DFT results

r²SCAN+rVV10 gives wurtzite Al0.75Sc0.25N carrying Mg on the cation sublattice at 4.17% site occupancy and O on the anion sublattice at 4.17% site occupancy (stress-free, one quasi-random Al34Sc12Mg2N46O2 cell, single domain) an electronic (clamped-ion) part of the piezoelectric coefficient e33 of -0.47 C/m², a piezoelectric tensor component e33, internal-displacement contribution of 2.81 C/m² and a clamped-ion elastic constant C33 of 379 GPa.
LDA on r²SCAN geometries predicts that the coherent twin boundary on (111) in InSb (indium antimonide) in F-43m, cubic (a rotation twin, under 3% tensile strain along the plane's normal, counting the work against that constant stress) has a change in electron potential energy across the fault in the direction of the cation face of -0.006 eV.
r²SCAN on r²SCAN+rVV10 geometries gives a C atom (in C6H16NSi; bonded to H, N and 2 C; one of 2 alike) of reacted SiH3(NiPr2) (split into C6H16NSi (on O) and H (on Mo)) on Mo(110), with half a layer of O in threefold hollows (2×1) (coverage 0.89 per nm²) (remark: other products may be lower; the hole is probably overscreened in this small cell) a Bader charge of C with the core hole (hole charge included) of -0.71 e and a gain in QTAIM electron population of the adsorbate due to the core hole (exaggerates the charge transfer) of 0.23.
PBE0-D3(BJ)/SMD//B3LYP-D4 predicts that the reaction of HF with GeH(OH)(GeH3)2 in water to give H2O and GeHF(GeH3)2 (undissociated molecules at 1 mol/L in pure water, no explicit solvent) (remark: checked against only a few measurements; the continuum hydrates HF too weakly) has a ΔG at 25 °C of -30.3 kJ/mol.
DFT (r2SCAN) gives a Ga atom (bonded to 4 O at 1.79 to 1.86 Å) in underdense amorphous InGaZnO4 of density 4.75 g/cm³ (defect-free, quenched sample 7) (remark: such values missed their lab check; a learned potential made the glass) a ⁷¹Ga C_Q of -9.2 MHz and an electric-field-gradient (EFG) asymmetry η of 0.43.
ωB97M-V//ωB97X-D3(BJ) gives an intermediate in the gas-phase ligand metathesis TaCl5 + AlH(CH3)2 → TaHCl4 + Al(CH3)2Cl (singlet, with both the old and the new bonds) (remark: not checked against measurements) an enthalpy relative to the separated reactants at 298 K of -136.6 kJ/mol.
PBE0-D3(BJ) gives gaseous SiCl3OC(CH3)(CHC(CH3)(O)) a shortest C-H distance of 1.080 Å, a longest C-H bond length of 1.09 Å, a nearest-neighbour C–C distance of 1.370 Å, a d_max(C-C) of 1.49 Å, a shortest C-O distance of 1.260 Å and a longest C-O bond length of 1.30 Å.
transition-state theory on rev-vdW-DF2//r²SCAN+rVV10 predicts that the etch step (*Si)SiCl3 + HCl(g) → *SiH + SiCl4(g) (HCl breaking the last Si-Si back bond; once the site has reacted with 2 HCl) on Si(100)-(2×1), with one Cl on each dimer atom (1.18 nm² cell) (remark: r2SCAN+rVV10 missed its lab check on barriers; a higher saddle may lie on the way; a lower path may exist; includes the strain of a crowded layer; other bonds change too) has a log10 r (r in s⁻¹ per free site) from the gas phase at 1 Torr, 25 °C of -20.7, a log10 r (r in s⁻¹ per free site) from the gas phase at 1 Torr, 250 °C of -10.6, a log10 r (r in s⁻¹ per free site) from the gas phase at 1 Torr, 600 °C of -5.1 and a log10 of the first-order rate constant in s⁻¹ for reaction of the adsorbed reactant at 25 °C of -14.4.